DFT results

According to r²SCAN, tetragonal Ca2 Ni3 Rh1 Sn4 (P-4m2) has a C11 of 131 GPa, a C12 of 51.3 GPa, a C13 of 82.7 GPa, a C33 of 130 GPa, a C44 of 29.7 GPa and a C66 of 32.4 GPa.

At the r²SCAN level, Heusler TiMnCo2 (Fm-3m) shows an interband imaginary permittivity ε″ at 0.5 eV of 41, an interband imaginary permittivity ε″ at 0.75 eV of 18, an interband imaginary permittivity ε″ at 1 eV of 11, an interband imaginary permittivity ε″ at 1.25 eV of 13, an interband imaginary permittivity ε″ at 1.5 eV of 15 and an interband imaginary permittivity ε″ at 2 eV of 28.

At the r²SCAN level, LaYPd4Si4 (P4/mmm) shows a reflectance at 450 nm of 40 %, a reflectance at 550 nm of 46 %, a reflectance at 633 nm of 56 % and a reflectance at 650 nm of 58 %.

According to r2SCAN+rVV10 shifted to the HSE06 gap, monoclinic As1 Cs1 Cu1 Na1 (P2_1/m) has a refractive index extrapolated to infinite wavelength of 2.60, an ε_∞ of 6.74, an optical constant n at 589 nm of 2.99, a birefringence in the long-wavelength limit of 0.531, a birefringence value (Δn) at λ = 589 nm of 0.636 and a threshold energy for direct absorption of 1 per micrometer of 1.69 eV.

According to r2SCAN+rVV10 shifted to the HSE06 gap, Li4Sm3TbTe8 (R-3m) (remark: 4f levels left out) has a calculated absorption onset relative to the band gap of 1.25 eV, a threshold energy for direct absorption of 10 per micrometer of 2.69 eV, an α_direct at λ = 589 nm of 0.034 per μm and an ideal PCE at 0.5 μm absorber thickness (direct transitions only) of 5.4 %.

According to HSE, monoclinic Ca3 Na2 O6 Pb1 (C2/m) has a calculated bandgap energy of 3.1 eV.

At the r²SCAN level, hexagonal Y3Ge5 (P-62c) shows a Drude plasma energy ħΩ_p of 3.31 eV, a root-mean-square Fermi velocity of 6.63 ×10⁵ m/s, a resistivity–mean free path product (ρλ) of 30.7 ×10⁻¹⁶ Ω m², a plasma frequency along the direction where it is lowest of 2.81 eV, a maximum plasma energy ħω_p of 3.53 eV and a ρλ along the most favorable axis of 27.6 ×10⁻¹⁶ Ω m².

According to r²SCAN, trigonal Ni1 Rh1 Zn1 (P-3m1) has a mean Bader charge on nickel atoms of 0.08 e, a mean Bader charge on rhodium atoms of -0.47 e and a mean Bader charge on zinc atoms of 0.38 e.

According to r²SCAN, TiNb3Mo4 (Pmmm) has a number of electrons in occupied 3d states per Ti atom of 2.8, a centroid of the occupied Ti 3d PDOS (E_F = 0) of -1.35 eV, a number of electrons in occupied 4d states per Nb atom of 4.2, a centroid of the occupied Nb 4d PDOS (E_F = 0) of -2.07 eV, a number of electrons in occupied 4d states per Mo atom of 5.3 and a centroid of the occupied Mo 4d PDOS (E_F = 0) of -1.89 eV.

At the r2SCAN+rVV10 level, Hf2TiTe4 (C2/m) shows a number of electrons in occupied 5p states per Te atom of 4.4 and a centroid of the occupied Te 5p PDOS (E_F = 0) of -3.76 eV.

According to r²SCAN, NbNiRu (Amm2) has an interband imaginary permittivity ε″ at 0.5 eV of 60, an interband imaginary permittivity ε″ at 0.75 eV of 65, an interband imaginary permittivity ε″ at 1 eV of 58, an interband imaginary permittivity ε″ at 1.25 eV of 53, an interband imaginary permittivity ε″ at 1.5 eV of 48 and an interband imaginary permittivity ε″ at 2 eV of 41.

According to r²SCAN, Mn2Pd5Pt (Pbam) has a V_zz at the Mn nucleus of 0.32 ×10²¹ V/m², a η_Q(Mn) of 0.15, an abs(C_Q) for Mn of 2.56 MHz and a highest Mn NQR frequency of 0.766 MHz.

According to r2SCAN+rVV10, Cs8O3Br2 (C2/m) has a mean Bader basin volume V_Bader of Cs of 39.9 Å^3, a mean Bader basin volume V_Bader of O of 19.7 Å^3 and a mean Bader basin volume V_Bader of Br of 48.2 Å^3.

At the r²SCAN level, Y3Se2S (P-3m1) shows a Drude plasma energy ħΩ_p of 5.50 eV, a root-mean-square Fermi velocity of 7.23 ×10⁵ m/s, a resistivity–mean free path product (ρλ) of 12.5 ×10⁻¹⁶ Ω m², a plasma frequency along the direction where it is lowest of 5.42 eV, a maximum plasma energy ħω_p of 5.53 eV and a ρλ along the most favorable axis of 12.4 ×10⁻¹⁶ Ω m².

According to HSE, Li3Mg5GeSb3 (R3m) has a calculated bandgap energy of 1.2 eV.

At the r²SCAN level, vaterite CaCO3 (C2/c) shows a C11 of 87.0 GPa, a C12 of 47.0 GPa, a C13 of 60.8 GPa, a C22 of 91.6 GPa, a C23 of 64.6 GPa and a C33 of 168 GPa.